First-principles data

Ta3C2 in P-3m1 by DFT-r2SCAN => E_f -0.69 eV atom⁻¹
BaZnBe2O4 in P-62c by DFT-r2SCAN => E_f -2.58 eV atom⁻¹